Calculations on CoLa₆Ge₂S₁₄ (space group P3) with DFT (r2SCAN) yield an elastic shear modulus of 31.7 GPa, a modulus of elasticity of 81.4 GPa, a Poisson's ratio (μ) of 0.29, a mass per unit volume of 4.55 g/cc, a bulk modulus under hydrostatic loading of 63.4 GPa and a Ranganathan–Ostoja-Starzewski anisotropy index of 0.14. In the lab, CoLa6Ge2S14 (hexagonal, P63) shows a density of 4.607 g/cm³ (calculated from X-ray cell).